PBEsol+SOC run on Cr2Co8In5Ga [#139] finished: net magnetization = 0.47 μB/atom
HSEsol run on NpF3 [P63/m] finished: net magnetization = 1.00 μB/atom
N12-SX run on WMn3Te8 [#166] finished: net magnetization = 0.79 μB/atom
OFR2 run on CsCl-type MnPd, +2.4% biaxial strain in the (001) plane, other dimensions held (remark: not the ground state) finished: net magnetization = 2.24 μB/atom
DFT-HSE06 run on Fe6InGe [#123] (remark: doubtful: it relaxed to a cell whose proportions differ from the given one's by over 8%) finished: net magnetization = 2.14 μB/atom
DFT-r2SCAN run on VCu7 [#225] finished: net magnetization = 0.38 μB/atom
PBEsol+SOC run on HfTiVTe6 [#156], +1.6% biaxial strain in the (0001) plane finished: net magnetization = 0.14 μB/atom
DFT-r2SCAN run on Co3NiAl4 [#229] finished: net magnetization = 0.21 μB/atom
LDA+U run on C10H10FeN4O10 [#2], at 3 GPa finished: net magnetization = 0.11 μB/atom
PBEsol+U+SOC run on RbPrS2 [#166], -0.75% biaxial strain in the (0001) plane finished: net magnetization = 0.48 μB/atom
DFT-HSE06 run on NbNi2Fe [P4/mmm] finished: net magnetization = 0.54 μB/atom
DFT-PBEsol run on NpSi3 [#123], +0.8% biaxial strain in the (001) plane finished: net magnetization = 0.00 μB/atom
N12 run on VCo3Pd2 [C2/m], on the lattice of VCo3Ni2 finished: net magnetization = 0.06 μB/atom
DFT-PBEsol run on L12 TmIn3 finished: net magnetization = 0.31 μB/atom
DFT-r2SCAN run on Y5CoPd4 [#123] finished: net magnetization = 0.08 μB/atom
DFT-PBEsol run on SrEu2Al6Ge6 [#162] finished: net magnetization = 0.92 μB/atom
DFT-r2SCAN run on Cr4InGa [#129] (remark: doubtful) finished: net magnetization = 0.02 μB/atom
r2SCAN+rVV10 run on NbCr2Se5S [Cm], +0.5% uniaxial strain along [010] finished: net magnetization = 0.58 μB/atom
DFT (LDA) run on La2NiVO6 [R-3] finished: net magnetization = 0.10 μB/atom
DFT-PBEsol run on CaCoAgSi2 [I-4m2], on the lattice of CaCoCuSi2 finished: net magnetization = 0.08 μB/atom
DFT-HSE06 run on NdRu2AsP [#107], on the lattice of LaRu2AsP finished: net magnetization = 0.74 μB/atom
DFT-PBEsol run on MnAu2Ga [#47] finished: net magnetization = 0.00 μB/atom
DFT-PBEsol run on Cu2GaFeO4 [#187], +1.5% shear strain between [1-100] and [0001] finished: net magnetization = 0.12 μB/atom
optB88-vdW+SOC run on Co3PtNi2 [#10] finished: net magnetization = 1.10 μB/atom
DFT-r2SCAN run on B20 CrGe [#198], -1.5% uniaxial strain along [111] finished: net magnetization = 0.97 μB/atom
DFT-PBEsol run on Hf2Fe2In [P4/mbm], on the lattice of Ti2Fe2In finished: net magnetization = 0.44 μB/atom
DFT-HSE06 run on Eu2H3Cl [#164] finished: net magnetization = 2.33 μB/atom
DFT-r2SCAN run on FeCoNi4 [C2/m], on the lattice of FePdNi4 finished: net magnetization = 1.24 μB/atom
DFT-PBEsol run on Co2FeSi [Fm-3m], +1.8% shear strain between [001] and [110] finished: net magnetization = 1.30 μB/atom [measured: unstrained Co2FeSi (L2_1 Heusler, Fm-3m): saturation moment per atom 1.5 μB]
DFT-HSE06 run on Fe2Au5Si [Pbam] (remark: not the ground state) finished: net magnetization = 0.87 μB/atom
AM05 run on Co2Pd3Fe [#25], -1.5% uniaxial strain along [001], other dimensions held finished: net magnetization = 1.23 μB/atom
DFT-r2SCAN run on MnBiO3 [Pm-3m] finished: net magnetization = 0.77 μB/atom [measured: MnBiO3 (phase not stated): saturation moment per atom 0.72 μB (bulk, low temperature, per perovskite unit cell)]